Simulation summary

Calculations on an adlayer of NH2 on Si-terminated HfSi(210) (axes b < c < a) (1.07 nm² cell) with optB88-vdW//rev-vdW-DF2 (remark: not checked against measurements) yield a mean formation energy per adsorbate (0.9 per nm², against NH3(g) and H2(g)) of -0.89 eV, a mean formation energy per adsorbate (3.7 per nm², against NH3(g) and H2(g)) of -0.88 eV, a mean formation energy per adsorbate (5.6 per nm², against NH3(g) and H2(g)) of -0.84 eV, a mean formation energy per adsorbate (7.5 per nm², against NH3(g) and H2(g)) of -0.77 eV, a mean formation energy per adsorbate (11.2 per nm², against NH3(g) and H2(g)) of -0.51 eV and a mean formation energy per adsorbate (15.0 per nm², against NH3(g) and H2(g)) of -0.15 eV.

With rev-vdW-DF2, we obtain for the SiH3 adlayer on the Si-terminated C54 TiSi2(111) surface (in-plane cell area 1.36 nm²) (remark: not checked against measurements; the surface itself rearranges; lies above a mixture of thinner and denser layers in rev-vdW-DF2) a mean formation energy per adsorbate (7.3 per nm², against SiH4(g) and H2(g)) of -0.29 eV.

With RPBE//rev-vdW-DF2, we obtain for adsorbed SiH3 on the (211) surface of rhodium (in-plane cell area 1.07 nm²) (remark: at best metastable in rev-vdW-DF2) a mean formation energy per adsorbate (0.9 per nm², against SiH4(g) and H2(g)) of -1.90 eV.

Calculations on an adlayer of MoCp on Si-terminated hexagonal MoSi2(10-11) (1.78 nm² cell) with RPBE//rev-vdW-DF2 (remark: not checked against measurements) yield a mean formation energy per adsorbate (0.6 per nm², against Mo(s), CH4(g) and H2(g)) of 5.42 eV, a mean formation energy per adsorbate (1.1 per nm², against Mo(s), CH4(g) and H2(g)) of 5.50 eV and a mean formation energy per adsorbate (1.7 per nm², against Mo(s), CH4(g) and H2(g)) of 5.60 eV.

With rev-vdW-DF2, we obtain for F adatom overlayer on Ru(0001) (in-plane cell area 1.02 nm²) a mean formation energy per adsorbate (15.7 per nm², against F2(g)) of -2.67 eV and a mean formation energy per adsorbate (19.6 per nm², against F2(g)) of -2.19 eV.

With RPBE//rev-vdW-DF2, we obtain for adsorbed CHC on the (211) surface of iridium (in-plane cell area 1.09 nm²) (remark: at best metastable in rev-vdW-DF2) a mean formation energy per adsorbate (10.1 per nm², against CH4(g) and H2(g)) of 3.69 eV.

Calculations on an adlayer of CH2CHCH2 on Mo(110) (1.12 nm² cell) with r²SCAN+rVV10//rev-vdW-DF2 (remark: a forced packing, past saturation) yield a mean formation energy per adsorbate (6.2 per nm², against CH4(g) and H2(g)) of 2.69 eV and a mean formation energy per adsorbate (7.1 per nm², against CH4(g) and H2(g)) of 3.10 eV.

With optB88-vdW//rev-vdW-DF2, we obtain for Si-terminated PtSi(011) bearing a SiH3 adlayer (axes b < a < c) (in-plane cell area 1.58 nm²) (remark: not checked against measurements) a mean formation energy per adsorbate (7.6 per nm², against SiH4(g) and H2(g)) of -0.50 eV, a mean formation energy per adsorbate (8.9 per nm², against SiH4(g) and H2(g)) of -0.23 eV and a mean formation energy per adsorbate (10.1 per nm², against SiH4(g) and H2(g)) of 0.01 eV.

Calculations on Br-adatom-covered ε-TaN(10-11) (N-terminated) (in-plane cell area 1.12 nm²) with optB88-vdW//rev-vdW-DF2 (remark: not checked against measurements) yield a mean formation energy per adsorbate (7.1 per nm², against Br2(g)) of -2.41 eV and a mean formation energy per adsorbate (8.0 per nm², against Br2(g)) of -2.16 eV.

Calculations on an adlayer of atomic O on Co/Si-terminated CoSi2(110) (1.21 nm² cell) with RPBE//rev-vdW-DF2 (remark: not checked against measurements; the surface itself rearranges; at best metastable in rev-vdW-DF2; may be far too high, as forms that rebuild the surface were set aside) yield a mean formation energy per adsorbate (17.3 per nm², against O2(g)) of -2.90 eV.

With rev-vdW-DF2, we obtain for Cl/Ti5Si3(0001) adlayer system with atomic Cl on the mixed Si/Ti termination (in-plane cell area 1.44 nm²) (remark: not checked against measurements; the surface itself rearranges; at best metastable in rev-vdW-DF2; the program warned about an electronic state; may be far too high, as forms that rebuild the surface were set aside) a mean formation energy per adsorbate (12.5 per nm², against Cl2(g)) of -1.81 eV.

Calculations on C adatom overlayer on Co(0001) (in-plane cell area 0.85 nm²) with RPBE//rev-vdW-DF2 (remark: not checked against measurements; the surface itself rearranges; lies above a mixture of thinner and denser layers in rev-vdW-DF2) yield a mean formation energy per adsorbate (7.1 per nm², against CH4(g) and H2(g)) of 2.25 eV and a mean formation energy per adsorbate (9.4 per nm², against CH4(g) and H2(g)) of 2.18 eV.

Calculations on adsorbed CHC on the (111) surface of nickel (in-plane cell area 0.85 nm²) with rev-vdW-DF2 (remark: not checked against measurements; the surface itself rearranges) yield a mean formation energy per adsorbate (8.3 per nm², against CH4(g) and H2(g)) of 3.12 eV and a mean formation energy per adsorbate (9.4 per nm², against CH4(g) and H2(g)) of 3.48 eV.